| Formula | Symmetry | Case | Method | Remark | Result |
|---|---|---|---|---|---|
| MoP | P-6m2 | dissolved In, rich limits set by the pure elements or spontaneous vacancies, ignoring other compounds | r²SCAN | not checked against measurements | equilibrium Ea for interstitial diffusion from the ground-state site, Mo-rich 7.83 eV; equilibrium Ea for interstitial diffusion from the ground-state site, P-rich 7.28 eV |
| amorphous Ga-Zn oxide (Ga:Zn = 1:5) | - | Zn atom (bonded to 4 O at 1.94 to 2.14 Å), defect-free, quenched sample 6 | LAK on r2SCAN geometries | such values missed their lab check; a learned potential made the glass | QCC C_Q for Zn-67 -18.4 MHz |
| reactant complex of the gas-phase oxidative addition Rh(hfac)(CO) + CH3OH → RhH(CH3O)(hfac)(CO) | - | singlet; hfac: hexafluoroacetylacetonate | r2SCAN-D4//ωB97X-D3(BJ) | not checked against measurements | H_rel (298 K, separated reactants as zero) -133.4 kJ/mol |
| the aqueous cleavage of the Si-C bond of Si(OSiH3)2(OH)-CH3 (a cluster model of a low-k organosilicate) by water (helped by ethylenediamine) | - | 3 further explicit waters, etchant at 1 mol/L, associative path | PBE0-D3(BJ)/SMD//B3LYP-D4 | this method missed its lab check | activation free energy at 25 °C (largest rise from the reactants or any earlier minimum) 151.4 kJ/mol; per-bond log10 TST rate (rate in s⁻¹) for 1 M etchant at T = 25 °C -13.7 |
| a-InGaZnO (In:Ga:Zn = 5:1:3) | - | metal atom (of those within 4 Å) whose 1s level changes most at an O vacancy (charge +2) | r2SCAN ΔSCF | not checked against measurements; a learned potential made the glass; without the cell's charged background, about 0.2 eV higher per unit of positive charge; some sites aren't minima in HSE06; some sites include a lasting rearrangement of the glass | In 3d ⟨ΔEb⟩ over 13 In sites (zero at the mean In binding energy of the film without defects) 0.34 eV; lowest In 3d chemical shift from the mean indium binding energy in the defect-free film (13 sites where the atom is indium) -0.07 eV; In 3d chemical shift with respect to the average In 3d binding energy in the defect-free film, highest of 13 sites where that atom is indium 1.05 eV |
| COOH on chd-precovered Ru(10-15) (1.2 chd/nm²) | - | 1.69 nm² cell, chd: 1,3-cyclohexadiene | optB88-vdW//rev-vdW-DF2 | the same calculation in rev-vdW-DF2 missed its lab check on clean surfaces; the clean surface's cell may differ in width | change in adsorption energy relative to the clean surface (positive = weaker binding) 0.05 eV |
| hydroxylated (101) face of α-cristobalite SiO2 with 4.9 OH nm⁻² present as single silanols | - | band of the torsion of OH bonded to Si (one mode per cell) at the reacting site before the step Hf-O-H* + SiMe3(NMe2) → Hf-O-SiMe3* + HNMe2 (earlier: HfCl4 binds at O-H and loses Cl as HCl, then H2O replaces the grafted group's Cl with OH, releasing HCl (three times)), 1.6 nm² surface cell | r2SCAN+rVV10 | - | band composition (share of the assigned motion) 76 % |
| titanium silicide (TiSi) | Pnma, orthorhombic | disorder due to antisite defects, Bragg–Williams order parameter 0.50, with 1 for perfect order and 0 for complete disorder, initialized ferromagnetically | GGA-PBEsol | the lattice partly rebuilt itself on relaxing; a cell changed shape, which a film might not allow; relaxed without spin | atomic RMSD from ideal lattice sites 0.90 angstrom; largest eigenvalue of the strain tensor relative to the volume-matched perfect crystal, in any cell, accurate to within 2 points 16.0 % |